| Formula | Symmetry | System | Method | Remark | Result |
|---|---|---|---|---|---|
| B6P5N | P31m | - | GFN1-xTB (tight binding) | - | hole mass (harmonic mean over directions) 0.369 m_e; shear modulus (Hill average) 155.9 GPa; Young's modulus (Hill average) 365.9 GPa; highest zone-centre vibration of the computed cell 842.7 cm⁻¹; energy of mixing from BN and BP in the P63mc structure 139.8 meV/atom; Poisson's ratio (Hill average) 0.173 |
| Cs$_6$OBr$_3$Cl | No. 167 | - | DFT (PBE) | doubtful | hole mass (harmonic mean over directions) 7.080 m_e |
| ordered Li$_{0.5}$Na$_{1.5}$O | No. 72 | - | DFT (PBE) | doubtful | hole mass (harmonic mean over directions) 0.881 m_e |
| TlNa$_4$Cl$_4$Br | No. 166 | - | DFT (PBEsol) | - | hole mass (harmonic mean over directions) 4.164 m_e; shear modulus (Hill average) 12.79 GPa; Young's modulus (Hill average) 32.68 GPa; elastic constant C11 38.55 GPa; elastic constant C12 14.02 GPa |
| cadmium chloride | No. 166 | atomically thin sheet, number of layers: 4 | PBE+D3(BJ) | doubtful | hole mass (harmonic mean over directions) 4.818 m_e |
| ZnSn$_5$O$_6$ | No. 6 | atomically thin sheet, 1 ML | PBE+D3(BJ) | doubtful | hole mass (harmonic mean over directions) 2.424 m_e |
| TiZrHfGeO$_8$ | No. 82 | - | r2SCAN meta-GGA | - | hole mass (harmonic mean over directions) 2.101 m_e |
| AlInSc$_2$O$_6$ | No. 8 | - | DFT (PBEsol) | - | hole mass (harmonic mean over directions) 2.931 m_e |
| Cd$_3$ZnMg$_2$SSe$_5$ | No. 156 | - | r2SCAN+rVV10 | - | hole mass (harmonic mean over directions) 0.433 m_e; energy of mixing from Mg2Zn4SSe5 and Mg2Cd4SSe5 in the P3m1 structure 20.48 meV/atom |
| ZrTi3S6O2 | Amm2 | - | r2SCAN+rVV10 | - | hole mass (harmonic mean over directions) 0.370 m_e |
| Ga$_4$Al$_2$P$_2$As$_3$Sb | No. 8 | - | r2SCAN meta-GGA | - | hole mass (harmonic mean over directions) 0.237 m_e; energy of mixing from Ga6P2As3Sb and Al6P2As3Sb in the Cm structure 4.512 meV/atom |
| Sn2SSe | Amm2 | sheet, 1 layer | DFT-LDA | doubtful | hole mass (harmonic mean over directions) 0.094 m_e |
| zirconium disulfide | - | atomically thin sheet | DFT (PBE) | - | hole mass (harmonic mean over directions) 0.264 m_e |
| antiferrodistortive strontium titanate | - | - | DFT (PBEsol) | doubtful | hole mass (harmonic mean over directions) 1.512 m_e |
| ordered InSe$_{0.75}$S$_{0.25}$ | No. 8 | atomically thin sheet, number of layers: 2 | DFT-LDA | - | hole mass (harmonic mean over directions) 1.748 m_e |
| Sb2SSeTe | R3m | freestanding sheet, 2 layers thick | DFT-LDA | - | hole mass (harmonic mean over directions) 0.291 m_e |
| In$_2$GaB$_2$AlAs$_6$ | No. 8 | - | r2SCAN meta-GGA | - | hole mass (harmonic mean over directions) 0.136 m_e |
| Ge$_3$Sn$_2$SiN$_8$ | No. 6 | - | DFT (PBE) | doubtful | hole mass (harmonic mean over directions) 3.836 m_e |
| AlInScN$_3$ | No. 9 | - | DFT (PBE) | doubtful | hole mass (harmonic mean over directions) 1.606 m_e |
| hexagonal yttrium oxide | No. 164 | - | vdW-DF-C09 | - | hole mass (harmonic mean over directions) 0.870 m_e |
| Al$_3$YP$_4$ | No. 8 | - | DFT (PBEsol) | - | hole mass (harmonic mean over directions) 1.083 m_e |
| Zn$_5$S$_2$Se$_2$Te | No. 44 | - | DFT (PBEsol) | doubtful | hole mass (harmonic mean over directions) 0.275 m_e |
| MnCdBr$_2$Cl$_2$ | - | atomically thin sheet | WC | doubtful | hole mass (harmonic mean over directions) 1.365 m_e |
| Sb$_8$Se$_6$Te$_3$S$_3$ | - | atomically thin sheet | DFT-LDA | - | hole mass (harmonic mean over directions) 0.555 m_e; energy of mixing from Sb4Se3Te3 and Sb4Se3S3 as such sheets 7.898 meV/atom |